First-principles data

## Ag(C3H2O4)2³⁻ ion in water solution, linear, singlet, ligand bound by 2 carboxyl O; ligand, in any protonation state: malonate
ωB97M-V/SMD//B3LYP-D4 with no outer waters results
Ag IAO atomic charge: 0.66 e
mean intrinsic atomic orbital charge per malonate ligand: -1.83 e